| compound | space group | case | method | principal value of A(⁴⁷Ti) with the smallest magnitude [MHz] | principal value of A(⁴⁷Ti) with the second-largest magnitude [MHz] | ⁴⁷Ti principal hyperfine coupling constant (largest in magnitude) [MHz] | core correction A1c to the isotropic ⁴⁷Ti HFCC [MHz] |
|---|---|---|---|---|---|---|---|
| rutile TiO2 | P42/mnm | Ga on Ti's site, charge +1, spin 1, about Cs symmetry, nucleus: Ti with 6 O at 1.84 to 2.13 Å, 2.13 Å from the atom with the most spin, mean of 2 alike | HSE | 1.31 | 1.51 | 1.60 | -0.52 |